DFT results

CoOsSbO6 (space group P42nm) was studied in r2SCAN, where its maximum atomic magnetic moment μ_max equals 2.57 μ_B, its magnetization equals 0.10 T, its absolute DOS spin polarization at E_F equals 46 % and its energy by which FM order is favored over the best competing order equals -77 meV per magnetic atom.
Pb2V3O9 (space group P1) was studied in r2SCAN+U (remark: the magnetic order is undecided), where its net magnetization equals 0.1 μB/atom.